DFT results

TiSe3 [P21/m, No. 11] (+1.2% shear, axes [010] and [100]) was studied in rVV10, where its lowest optical phonon at the zone centre (negative if imaginary) equals 39.68 cm⁻¹.